Simulation summary

compound & symmetry & case & theory & remark & result \\
\hline
Ge2Si & I4/mcm & - & HSE06 hybrid DFT & without LO-TO splitting & ω_max(Γ) 243 1/cm \\
ordered In0.5Al0.5Ge & P4/mmm & - & HSE06 hybrid DFT & doubtful: it relaxed to a cell whose proportions differ from the given one's by over 8% & V/N 20.6 Å³/atom \\
In5N2P2As & R3m & - & AM05 & - & V/N 22.2 Å³/atom \\
LiAg2Si & Fm-3m & on the lattice of LiCu2Si & DFT (PBEsol) & without LO-TO splitting & ω_max(Γ) 513 1/cm \\